{"compound": "amorphous InGaZnO4 of low density (5.53 g/cm³)", "system": "Ga atom (neighbours O at 1.84, 1.87, 1.88 and 1.92 Å; nearest metal Ga at 2.82 Å; 2.29 Å from the defect) at an O vacancy (charge +2; the missing O was bonded to 1 Ga and 3 Zn; nearest metals Ga at 2.3 Å, Zn at 2.6 Å, Zn at 3.1 Å, Zn at 3.5 Å and Ga at 3.6 Å)", "method": "HSE06 on r²SCAN geometries", "remark": "such values missed their lab check; a learned potential made the glass", "NQCC C_Q for Ga-71 [MHz]": 35.0, "EFG asymmetry parameter η": 0.35}